DFT results

electron-impact ion-pair formation from gas-phase GeCl₂(NH₂) giving GeCl(NH₂)⁺ and Cl⁻ by r2SCAN-D4//ωB97X-D3(BJ) (remark: not checked against measurements) => 0 K thermochemical threshold energy 7.96 eV
dissociative electron capture by gaseous ZrOF to give ZrO + F⁻ by CCSD(T)//ωB97X-D3(BJ) (remark: not checked against measurements; a ground state's spin is unsure) => 0 K thermochemical threshold energy 2.91 eV